Crystal	Symmetry	System	Theory	Remark	Result
Si(100)-(2×1) with H-Si-Si-H surface dimers (one H per dimer atom)	-	reaction Si-H* + Ru(tmm)(CO)3 → Si-Ru(CO)3(tmm·H)* (Ru(tmm)(CO)3 = tricarbonyl(trimethylenemethane)ruthenium) at a full inhibitor layer of butylphosphonic acid (bound by BuPO3H2 + H* → PC4H10O3* + H2; 5.1 per nm²), less one molecule per cell,, 1.18 nm² periodic slab model	rev-vdW-DF2//r2SCAN+rVV10	not checked against measurements; a surface atom is drawn up, over an unknown barrier; from a constrained structure, not a true saddle; other bonds change too	transition-state energy (relative to the separated reactants) 5.17 eV; activation barrier (from the adsorbed state) 5.67 eV; shift of the transition-state energy by the inhibitor (inhibited less uninhibited surface, each at its best site) 3.99 eV
α-cristobalite SiO₂(101) surface with a single-silanol density of 4.9 nm⁻²	-	reaction O-SiHCl2* + H2O → O-SiHCl(OH)* + HCl (co-reactant's ligand exchange; following O-H* + SiHCl3 → O-SiHCl2* + HCl; the grafted Si is bonded to one O of the surface), 1.63 nm² simulation cell	r2SCAN+rVV10	the saddle covers only part of the step	Bader charge of the reacting Si atom at the transition state 3.07 e; Bader charge of the reacting Cl atom at the transition state -0.78 e
bare Ru(0001) slab	-	surface Ru atom (bonded to 9 Ru, and to F of the adsorbate; level with the adsorbate-free surface's top heavy atom; one of 3 alike) beside reacted SF4 (split into F3S (on Ru) and F (on Ru)), adsorbed at an areal density of 0.99/nm²	r2SCAN ΔSCF on r2SCAN+rVV10 geometries	its lab check passed, but had no case like this; other products may be lower	core-level Ru 3d5/2 binding energy (from the Fermi level, calibrated to one measured line) 279.73 eV; core-level Ru 3d5/2 binding-energy shift (relative to the substrate's own line) -0.27 eV; initial-state part of the Ru 3d5/2 shift (relative to the substrate's own line) -0.19 eV; final-state (screening) part of the Ru 3d5/2 shift (relative to the substrate's own line) -0.08 eV
polar o-phase of HfO₂ (Pca2₁)	-	film orientation (001), -2% biaxial strain, lowest unconstrained path located for switching 32 formula units	DFT (PBEsol)	not checked against measurements	switching barrier 32.2 meV per formula unit
a-InGaZnO₄ (low density, 5.53 g/cc)	-	O atom (bonded to 2 In and 1 Ga at 1.83 to 2.19 Å), quenched structure 5, no defects	r2SCAN with semicore states	such values missed their lab check; a learned potential made the glass	quadrupole coupling C_Q of ¹⁷O 5.26 MHz
polar orthorhombic (Pca21) ZrO₂ with Ce on 3.12% of the cation sites	-	cell relaxed to zero stress, single Zr₃₁CeO₆₄ SQS, lowest-energy polarization inversion path found with no imposed uniformity, 32 f.u.	HSE06 on r2SCAN+rVV10 geometries	-	calculated band gap (at the transition state) 4.15 eV
fluorinated wurtzite ZnO(101̄0) with 11.9 F/nm²	-	reaction Zn* + 2 F* + HI(g) → Zn vacancy + ZnFI(g) + HF(g) at a top Zn atom (originally bonded to 4 F and 1 O), in-plane supercell area: 1.34 nm2	HSE06-D3(BJ)//r2SCAN+rVV10	r2SCAN+rVV10 missed its lab check on which materials etch; the surface is metastable, as it has a lower form	overall reaction energy per atom removed 1.56 eV
thermal ALD of Al3Ti on Al-terminated Al3Ti(110) from Ti(N(CH3)2)2Cl2, then Al(CH3)2Cl, then H2	-	doses: 10 Pa for 2 s then 100 Pa for 10 s then 100 Pa for 10 s, with 5 s purges	a mean-field microkinetic model on r2SCAN+rVV10//rev-vdW-DF2 (worse than guessing on published processes)	this model missed its lab check; growth from the precursor alone may be false; the model has no sink for the precursor's carbon, so any that stays limits growth; saturation is unsure, as dense layers rebuild the surface; the cycles deposit an excess of the co-reactant's metal, with solid AlN favoured; the co-reactant alone keeps depositing its own metal	net Al growth per cycle (300 °C) 1.8 atoms/nm²; net Ti growth per cycle (300 °C) 0.00 atoms/nm²
loss of one H atom from adsorbed CH₂CCHCCH to the Mo(321) surface, leaving CHCCHCCH* and H*	-	-	r2SCAN+rVV10//rev-vdW-DF2	the same calculation in rev-vdW-DF2 missed its lab check	activation barrier from the adsorbed reactant 0.35 eV; energy of the transition state relative to the gas-phase reactant -6.06 eV
amorphous Ga-Zn-O with Ga:Zn = 1:1	-	Ga atom (neighbours O at 1.85, 1.87, 1.96 and 2.24 Å; nearest metal Ga at 2.89 Å; 1.81 Å from the defect) with the most spin in its sphere at an O vacancy (charge +1; the missing O was bonded to 2 Ga and 1 Zn; nearest metals Ga at 1.8 Å, Ga at 1.9 Å, Zn at 2.6 Å, Ga at 3.5 Å and Ga at 3.8 Å)	HSE06 on r2SCAN geometries	a learned potential made the glass; this form is never the stable one in HSE06	net s spin on the atom (in its PAW sphere) 0.066 electrons; net p spin on the atom (in its PAW sphere) 0.084 electrons; net d spin on the atom (in its PAW sphere) 0.009 electrons
Cu	Fm-3m	H-P pair (interstitial H and P on Cu's site), 108-site supercell	DFT (r2SCAN)	not checked against measurements	binding energy (of the most stable configuration found, positive if they attract) -0.013 eV
gas-phase reaction cod → cyclo[CH2CH2CHCHCH2CHCHCH] + H	-	cod: 1,5-cyclooctadiene	CCSD(T)//PBE0-D3(BJ)	not checked against measurements	reaction enthalpy at 298 K 358.7 kJ/mol
Ti_Ru substitution at the Σ3 (112)[11̄0] STGB in CsCl-type RuAl	-	2.29 solute atoms/nm²	PBEsol + Landauer transport	the same calculation in r2SCAN missed its lab check on pure metals' clean boundaries; the solute changed the boundary's structure; may not be converged	specific resistance added to the clean boundary's 0.462 fΩ m²; specific resistance 1.08 fΩ m²; mean electron reflection probability 59.7 %; Landauer conductance per area 0.5509 ×10¹⁵ S/m²
sapphire (Al₂O₃)	-	substitutional C on the O site	r2SCAN with HSE06 band edges	the host's gap may be too narrow	transition level above valence band (0/-1) 3.93 eV; transition level below conduction band (0/-1) 4.18 eV; transition level above valence band (-1/-2) 5.85 eV; transition level below conduction band (-1/-2) 2.26 eV
wurtzite CdS	-	substitutional As on the Cd site	hybrid DFT (HSE06)	a charge may not be stable	zero phonon line (electron capture at charge +2) 1.89 eV; relaxation energy (electron capture at charge +2) 0.56 eV; mean phonon energy (electron capture at charge +2) 37 meV; lower bound on the Huang Rhys factor (electron capture at charge +2) 15.0; classical barrier to nonradiative capture (electron capture at charge +2) 0.79 eV; emission peak if radiative (electron capture at charge +2) 1.33 eV
reaction Ti(CH3NCH2)(N(CH3)2)2(Cp)* → Ti(N(CH3)2)2(Cp)* + CH3NCH2* on N/Ti-terminated TiN(100)	-	-	rev-vdW-DF2	this method missed its lab check	activation barrier from the adsorbed reactant 1.55 eV
rutile TiO2 with 1 Ba for Ti and 2 F for O in 16 formula units	-	lowest arrangement found, stress-free, space group P1, the ideal rutile cell's axes a ≤ b, single domain at 0 K and fixed strain	DFT (LDA)	the same calculation in r2SCAN+rVV10 missed its lab check; the rutile cell is partly reconstructed; the rutile cell can't hold a distortion that may lower it; the cell is polar, so this may be a frozen ferroelectric's response; undoped rutile TiO2 comes out much too soft	permittivity between fields of ±1 MV/cm (along c) 288; polarization induced by 1 MV/cm (along c, in the stiffer sense) 17.77 μC/cm²; energy density stored at 1 MV/cm (along c, in the stiffer sense) 8.09 J/cm³; polarization induced by 1 MV/cm (along c, in the softer sense) 33.00 μC/cm²; energy density stored at 1 MV/cm (along c, in the softer sense) 20.41 J/cm³
gas-phase reaction SiH3(OSiMe3) → SiH3 + OSiMe3	-	-	ωB97M(2)//PBE0-D3(BJ)	not checked against measurements	bond dissociation enthalpy at 298 K 538.1 kJ/mol
the reaction SiF2N(CH3)2* → SiFN(CH3)2* + F* on Si-terminated Mo3Si(110)	-	-	r2SCAN+rVV10//rev-vdW-DF2	the same calculation in rev-vdW-DF2 missed its lab check	activation barrier from the adsorbed reactant 0.84 eV